Computed values

A15 Ta3Ge / DFT-PBEsol / near-Fermi-level density of states (DOS, window half-width ≈ 0.4 eV) 0.934 states/eV per atom